Computed values

formula; symmetry; system; method; remark; result
Ru(0001) with adsorbed cyclo-CH(O)CHCHCHCHCH; -; -; rev-vdW-DF2; this method missed its lab check; E_f [H₂O(g)/CH₄(g)/H₂(g) reference] 4.63 eV
gas-phase dissociative ionization e⁻ + B(vinyl)3 → B(vinyl)2⁺ + C2H3 + 2 e⁻; -; -; CCSD(T)//ωB97X-D3(BJ); not checked against measurements; Eth (thermochemical, 0 K) 10.94 eV
gas-phase reaction ZrF(OMe)3 → ZrF(OMe)2 + OMe; -; -; a collision-limit estimate on ωB97M(2)//PBE0-D3(BJ); not checked against measurements; "common logarithm of an upper bound on the high-pressure-limit rate constant in s⁻¹ at 200 °C -32.4; common logarithm of an upper bound on the high-pressure-limit rate constant in s⁻¹ at 300 °C -23.2; common logarithm of an upper bound on the high-pressure-limit rate constant in s⁻¹ at 400 °C -16.7"
gaseous c-C5HF7; -; name: 1,3,3,4,4,5,5-heptafluorocyclopentene; r2SCAN-D4//ωB97X-D3(BJ); not checked against measurements; first VDE of the corresponding monoanion 1.85 eV
the reaction SiHN(C(CH3)(NCH3))(CH3)* → SiN(C(CH3)(NCH3))(CH3)* + H* on Rh(111); -; -; r2SCAN+rVV10//rev-vdW-DF2; "not checked against measurements; the slab's lower magnetic state isn't used"; reaction energy at infinite separation of the adsorbed species -0.25 eV
gas-phase reaction AlH2(OtBu) → AlH2(OH) + Me2C=CH2; -; -; PBE0-D3(BJ); -; "magnitude of the imaginary frequency at the transition state 1616 cm-1; RTS(C-H) for bond breaking 1.283 Å; RTS(O-C) for bond breaking 2.088 Å; length of the incipient O-H bond at the first-order saddle point 1.365 Å"
amorphous 5:1:3 indium-gallium-zinc oxide; -; Ga atom (bonded to 4 O at 1.81 to 1.91 Å), pristine structure from quench run 2; r2SCAN with semicore states; "such values missed their lab check; a learned potential made the glass"; ⁷¹Ga C_Q 21.8 MHz
amorphous HfO₂ with 6.7×10¹⁴ OH/cm²; -; diethyl disulfide adsorbed, slab cell with a surface area of 1.19 nm²; r2SCAN+rVV10; "not checked against measurements; one patch of a glass that a learned potential made"; ΔE_ads for the molecularly adsorbed state (negative = stable) -1.25 eV
the Rh adatom on Al/Rh-terminated CsCl-type RhAl(211); -; ideal cut; PBEsol + transition-state theory with r2SCAN vibrations; "the same calculation in r2SCAN missed its lab check on pure metals' adatoms; a lower path may exist; this ideal face wouldn't be stable in equilibrium"; "log₁₀(D⊥ / cm² s⁻¹) of the defect at 300 °C, perpendicular to [011̄] -20.0; log₁₀ δD (surface mass transport, cm³/s, 100 °C, across [011̄], stoichiometric) -54.3; log₁₀ δD (surface mass transport, cm³/s, 300 °C, across [011̄], stoichiometric) -38.0; log₁₀ δD (surface mass transport, cm³/s, 400 °C, across [011̄], stoichiometric) -33.5"
gaseous ZnFBr⁺; -; doublet, cation of: bromofluorozinc; ωB97X-D3(BJ); -; "Zn–F distance 1.713 Å; Zn–Br distance 2.371 Å; Br–Zn–F angle 180 °"
unsupported (011) nanosheet comprising 8 cationic layers of m-ZrO₂ (P21/c); -; each surface carrying 5 added H₂O per 38 Å²; PBEsol on r2SCAN+rVV10 geometries; the same calculation in r2SCAN+rVV10 missed its lab check; "surface formation energy (mean of both faces, relative to the crystal and free H2O at 0 K) -0.9 J m-2; mean H₂O uptake energy per molecule, relative to the adsorbate-free film (negative if downhill) -1.128 eV"
aqueous conversion of [Fe(OH)2(H2O)4]⁺ (distorted octahedral, sextet) to [Fe(OH)2(H2O)3]⁺ (trigonal bipyramidal, sextet); -; any H2O consumed or released counted as liquid water; PBE0-D3(BJ)/SMD//B3LYP-D4 with no outer waters; not checked against measurements; standard ΔG at 25 °C 2.7 kJ/mol
α-Al₂O₃ (surface orientation (0001), no adsorbates); -; ordered monolayer of the phosphonic acid C6H7O3P (R-PO(OH)2 → RPO3H* + H*, R = phenyl, H* on a surface anion), Γ = 3.41 molecules nm⁻², 2/cell; BEEF-vdW on rev-vdW-DF2 geometries; "not checked against measurements; protons moved, so the layer isn't quite the equation's product; includes a rearrangement of the surface"; ΔE_rxn per molecule (vs uncoated surface + gas, negative if favourable) -3.62 eV
polar orthorhombic (Pca21) ZrO₂ with Gd on 6.25% of the cation sites and compensating vacancies on 1.56% of the O sites; -; Zr₃₀Gd₂O₆₃ SQS (one configuration), (001) film strained biaxially by 0%, collective polarization reversal with role reversal of polar and spacer layers; r2SCAN+rVV10; 4f levels left out; "average volume per cation in the transition-state structure 34.37 Å^3; calculated Eg (at the transition state) 4.3 eV"
bare C54-TiSi2(001); -; "surface Ti atom (bonded to 6 Si, and to O and C of the adsorbate; level with the adsorbate-free surface's top heavy atom) beside reacted CoCp(CO)2 (split into C5H5Co (on Si and Ti), CO (on Ti) and CO (on Si and Ti)), coverage 0.64 per nm²"; PBEsol ΔSCF on r2SCAN+rVV10 geometries; "its lab check passed, but had no case like this; the thin slab distorts; the surface is metastable, as it has a lower form; other products may be lower"; EB(Ti 2p3/2) − EB(substrate Ti 2p3/2) 0.61 eV
beta-Si₃N₄; -; C_N-C_N, charge -1, spin 1/2, on the N site with 3 Si at a mean 1.73 Å and the N site with 3 Si at a mean 1.73 Å, about C3h symmetry, nucleus: Si with 3 N at 1.74 to 1.76 Å and 1 C at 1.78 Å, 1.78 Å from the atom with the most spin, mean of 6 alike; HSE06; this charge is never the stable one; "atomic spin population (Voronoi partitioning) 0.013 electrons; spin-up minus spin-down s occupation in the atom's PAW sphere -0.002 electrons; d-orbital spin population in the atom's PAW sphere 0.007 electrons"
gaseous Fe(PF3)4; -; -; PBE0-D3(BJ); -; "permanent electric dipole moment 1.43 D; highest occupied molecular orbital (HOMO) energy -7.38 eV; calculated E_LUMO − E_HOMO 4.18 eV; vibrational zero-point energy 112.6 kJ/mol; standard-state entropy at 298 K 628 J/(mol K); harmonic frequency of the strongest IR band 904 cm-1"
cleavage of the Si–N bond of the silicon nitride cluster model Si(NH₂)₂(OH)-NH₂ by HF in aqueous solution; -; explicit solvation by 3 further H2O, 1 mol dm⁻³ etchant, by an associative mechanism; ωB97M-V/C-PCM//B3LYP-D4; "this method missed its lab check; the change with temperature is unreliable; ωB97M-V's Si-N barriers are far below those from measured etch rates"; log10(k_Eyring/s⁻¹) per bond at 80 °C with 1 mol/L etchant 8.4
pyrite-type SiP₂; Pa3̄; -; rev-vdW-DF2; not checked against measurements; "harmonic Gibbs free energy of formation at 200 °C from solid Si and black phosphorus -0.137 eV atom⁻¹; harmonic Gibbs free energy of formation at 300 °C from solid Si and black phosphorus -0.135 eV atom⁻¹; harmonic Gibbs free energy of formation at 400 °C from solid Si and black phosphorus -0.132 eV atom⁻¹"
gaseous Sb(CF3)3; -; -; PBE0-D3(BJ); -; "permanent electric dipole moment 2.24 D; highest occupied molecular orbital (HOMO) energy -8.63 eV; calculated E_LUMO − E_HOMO 6.79 eV; vibrational zero-point energy 108.4 kJ/mol; standard-state entropy at 298 K 496 J/(mol K); harmonic frequency of the strongest IR band 1110 cm-1"
clean Ge(001)-2×1; -; reaction SiHCl3(g) → SiCl3* + H* (dissociative adsorption) at the two atoms of one dimer (bare Ge and bare Ge), 2.56 nm² cell; RPBE//r2SCAN+rVV10; not checked against measurements; "ΔE_ads before reaction (negative if bound) 0.38 eV; energy of reaction, from isolated reactants to product -0.72 eV"
reaction Si₂H₆* + F* → SiH₃SiH₂* + HF* on Mo(110) precovered with 7.1 F per nm²; -; lateral cell area: 1.12 nm²; RPBE//rev-vdW-DF2; "the layer rearranges into a higher form than its reference, and a lower one may exist; an adsorbate has partly split; an adsorbed state may be short-lived; it may split as it lands"; energy barrier measured from the isolated adsorbed reactants 1.57 eV
α-AlF₃(112̄0); -; reaction Al(Me2amd)2* + F* → Al vacancy + AlF(Me2amd)2(g) (Me2amd = N,N'-dimethylacetamidinate) at a top Al atom (originally bonded to 5 F), A = 1.39 nm² per surface cell; rev-vdW-DF2//r2SCAN+rVV10; not checked against measurements; ΔE_des of the etch product 4.84 eV
dissociative ionization of gas-phase AsH(OH) by electron impact to give As(OH)⁺ + H + 2e⁻; -; -; PBE0-D3(BJ)//ωB97X-D3(BJ); not checked against measurements; Eth (thermochemical, 0 K) 11.23 eV